Calculated properties

We ran r2SCAN+rVV10 on the reaction Si-H + HF → Si-F + H2 of one molecule with one Si-H bond in amorphous hydrogenated silicon carbide (a-SiC:H) containing 42 at.% hydrogen (Si40C44H60 model) (at one 1.51 Å bond picked as typical, with the attacked Si bonded to 1 H and 3 C, and the leaving H to 1 Si, with the molecule beside it, before it reacts) (remark: the glass is a bond-switching model) and found that its Si–H distance (attacked atom to leaving atom) is 1.51 Å, its distance from the molecule-derived F to the attacked Si site is 4.83 Å, its distance between the attacking molecule's fluorine and the transferring hydrogen is 0.96 Å and its distance d between the departing hydrogen and the hydrogen being transferred is 2.83 Å.
We ran r2SCAN+rVV10 on the reaction Si-H + NH3 → Si-NH2 + H2 of one molecule with one Si-H bond in amorphous Si46N32C26H28 (SiCN:H, [H] = 21 at.%) (at one 1.49 Å bond picked as typical, with the attacked Si bonded to 1 H, 1 N and 2 C, and the leaving H to 1 Si, with the molecule beside it, before it reacts) (remark: the glass is a bond-switching model; other bonds change too) and found that its Si–H distance (attacked atom to leaving atom) is 1.54 Å, its distance from the molecule-derived N to the attacked Si site is 3.66 Å, its distance between the attacking molecule's nitrogen and the transferring hydrogen is 1.01 Å and its distance d between the departing hydrogen and the hydrogen being transferred is 2.94 Å.
We ran r2SCAN+rVV10 on the reaction Si-H + H2S → Si-SH + H2 of one molecule with one Si-H bond in amorphous Si36N22C28H54 (SiCN:H, [H] = 39 at.%) (at one 1.5 Å bond picked as typical, with the attacked Si bonded to 1 H, 1 N and 2 C, and the leaving H to 1 Si, with the molecule beside it, before it reacts) (remark: the glass is a bond-switching model) and found that its Si–H distance (attacked atom to leaving atom) is 1.50 Å, its distance from the molecule-derived S to the attacked Si site is 4.67 Å, its distance between the attacking molecule's sulfur and the transferring hydrogen is 1.35 Å and its distance d between the departing hydrogen and the hydrogen being transferred is 2.69 Å.
We ran r2SCAN+rVV10 on the reaction Si-H + H2S → Si-SH + H2 of one molecule with one Si-H bond in hydrogenated amorphous silicon nitride (SiN:H) with 20% H (modelled as Si44N62H26) (at one 1.48 Å bond picked as typical, with the attacked Si bonded to 1 H and 3 N, and the leaving H to 1 Si, with the molecule beside it, before it reacts) (remark: the glass is a bond-switching model) and found that its Si–H distance (attacked atom to leaving atom) is 1.47 Å, its distance from the molecule-derived S to the attacked Si site is 2.64 Å, its distance between the attacking molecule's sulfur and the transferring hydrogen is 1.34 Å and its distance d between the departing hydrogen and the hydrogen being transferred is 2.36 Å.